Computed values

According to RPBE on r²SCAN geometries, the germanium recoil atom in germanium (Fd-3m, cubic) (bonded to 4 Ge, 144-atom cell at 0 K, kicked along [-1 0.19 0], 47° from pointing at a bonded neighbour, on a line that passes 1.5 Å from the Ge atom 4.5 Å ahead, one trajectory after a recoil of 20.6 eV) (remark: not checked against measurements) has a stored energy E$_{stored}$ of the displacement damage after structural relaxation of 4.58 eV.
At the r²SCAN molecular dynamics level, a recoiling O atom in SiO2 (α-quartz structure, bonded to 2 Si, 180-atom cell at 0 K, kicked along [0.45 0.55 -1 -0.62], 48° from pointing at a bonded neighbour, on a line that passes 0.6 Å from the O atom 4.5 Å ahead) (remark: not checked against measurements) shows a stored defect energy after relaxation (22.6 eV PKA) of 7.48 eV and a stored defect energy after relaxation (24.8 eV PKA) of 7.47 eV.